[r²SCAN with HSE06 band edges] indium gallium zinc oxide (space group #160), Ba substituting for Ga (Ba_Ga) (remark: this method missed its lab check on levels): zero-phonon line energy E_ZPL for capture of an electron by the defect with charge 0 = 1.71 eV, Franck–Condon shift for electron capture at charge 0 = 0.99 eV, mean energy of the phonons coupled to electron capture by a center of charge 0 = 43 meV, classical nonradiative multiphonon (NMP) barrier for electron capture in charge state 0 = 0.13 eV, emission FWHM at 300 K for electron capture in charge state 0 = 0.59 eV
[transition-state theory on ωB97M-V//r²SCAN+rVV10] InP(110) clean surface, reaction HfCl4 → HfCl3* + Cl* (dissociative adsorption), surface cell area 1.47 nm² (remark: r2SCAN+rVV10 missed its lab check on barriers): common logarithm of the rate constant in s⁻¹ for the adsorbed reactant to cross the barrier at 100 °C = 5.9, common logarithm of the rate constant in s⁻¹ for the adsorbed reactant to cross the barrier at 200 °C = 7.4, common logarithm of the rate constant in s⁻¹ for the adsorbed reactant to cross the barrier at 300 °C = 8.3, common logarithm of the rate constant in s⁻¹ for the adsorbed reactant to cross the barrier at 400 °C = 9.0
[LAK on r²SCAN geometries] a-In-Ga-O (cation ratio In:Ga = 1:2), O atom (neighbours Ga at 1.89 Å (which has 4 O), Ga at 2.02 Å (5 O), In at 2.14 Å (5 O), In at 2.57 Å (5 O), In at 2.60 Å (6 O); 2.68 Å from the defect) at an O vacancy holding one H (charge -1; as H on metal; the missing O was bonded to 4 In; nearest metals In at 2.0 Å, In at 2.1 Å, In at 2.2 Å, In at 2.8 Å and Ga at 3.3 Å) (remark: such values missed their lab check; a learned potential made the glass; metals trap two of the electrons, and in HSE06 such forms are almost never as stable as charge +1): ¹⁷O quadrupole coupling constant (C_Q) = 2.59 MHz, EFG asymmetry parameter η = 0.46
[r²SCAN+rVV10] wurtzite ZnO with La on 4.17% of the cation sites and compensating vacancies on 2.08% of the cation sites, stress-free, one quasi-random Zn45La2O48 cell: volume per cation = 23.74 Å^3, c/a axial ratio = 1.618, mean wurtzite u value = 0.3785
[r²SCAN+rVV10//rev-vdW-DF2] adlayer of iPr-dad on Co/Si-terminated CoSi2(110), 1.62 nm² cell, iPr-dad: 1,4-diisopropyl-1,4-diazabutadiene (remark: not checked against measurements; a forced packing, past saturation): ΔE_ads per adsorbate (mean, 3.1 nm^-2, negative = exothermic) = -1.04 eV
[transition-state theory on r²SCAN+rVV10] amorphous SiO2 with 4.1 OH per nm², reaction O-H* + HfCl4 → O-HfCl3* + HCl at a full inhibitor layer of 1,3-diisopropylimidazol-2-ylidene (bound by IiPr + H* → C9H17N2*; 0.7 per nm²), 1.45 nm² cell, gas at 10 Pa (remark: not checked against measurements; one patch of a glass that a learned potential made; the slab has a lower form; with estimated vibrations): Arrhenius activation energy referenced to the adsorbed state at 250 °C = 1.17 eV, log10 of the pre-exponential factor for the reaction from the adsorbed state in s⁻¹ at 250 °C = 13.1, lg(k/s⁻¹) for the reaction starting from the adsorbed state, 250 °C = 1.9, log10(k_−1/s⁻¹) for the reverse step at 250 °C = 4.8, Arrhenius activation energy of the gaseous product's desorption step, 250 °C = 0.30 eV, base-10 logarithm of the Arrhenius A factor for release of the gaseous product from the surface, in s⁻¹, at 250 °C = 15.6
[HSE06 ΔSCF on r²SCAN+rVV10 geometries] hydroxylated m-HfO2(-111) slab with 2.3 singly coordinated and 2.3 bridge-bonded OH groups per nm² of surface, C atom (in C2H6HfO2; bonded to 3 H and O; C-O 1.40 Å) of the adsorbed product of the step O-H* + O-Hf(OMe)3* → (O)2Hf(OMe)2* + MeOH (earlier: Hf(OMe)4 monomer binds at O-H and loses OMe as MeOH), 0.76 nm⁻² coverage (remark: not checked against measurements; the product may have lower forms): C 1s BE shift referenced to C with 3 H and one O as bonded neighbours in Hf(OMe)4 vapour = -0.16 eV
[HSE06 on r²SCAN+rVV10 geometries] ZB GaN containing 4.17% zinc and 4.17% zirconium (cation basis), fully relaxed, single Ga44Zn2Zr2N48 SQS (remark: not checked against measurements): valence band offset relative to the wurtzite phase (anion-aligned) = 0.36 eV, conduction band minimum relative to that of the wurtzite phase, anion-aligned = -0.20 eV
[DD-PBE0] V_O+2H complex in a-InGaZnO (In:Ga:Zn = 5:1:3), averaged across sites (remark: a learned potential made the glass; not checked against measurements): (2+/0) charge transition level below the CBM = -0.63 eV, trap depth below E_C of the (+2/0) level, after any downhill migration hop in each charge state = -0.49 eV
[B3LYP-D4/C-PCM] fourth transition state in the aqueous oxidation of the Ge-Si bond of Ge(OH)3-SiH3 (a cluster model of SiGe) by HO2⁻, 3 further explicit waters, etchant at 1 mol/L, multistep oxidation; at this point: Si-O breaks and H transfer: Ge–Si(leaving group) distance = 4.839 Å, magnitude of the imaginary vibrational frequency = 541 cm^-1
[r²SCAN+rVV10] (2×1)-reconstructed Si(100) carrying one F on every dimer atom, etch step (*Si)2GeF2 + F(g) → Ge-F-Si, with the radical bridging the two atoms whose bond has parted (F• breaking the Ge-Si back bond, from the Ge side; once the site has reacted with 1 F2; Ge in place of the reacting Si atom), surface unit cell of 1.18 nm² (remark: its electronic state is in doubt; other bonds change too): ZPVE correction to ΔE_rxn (product relative to separated reactants) = 0.05 eV
[ωB97M(2)//PBE0-D3(BJ)] gas-phase reaction GaMe2Cl → GaMeCl + Me (remark: not checked against measurements): bond dissociation enthalpy at 298 K = 319.0 kJ/mol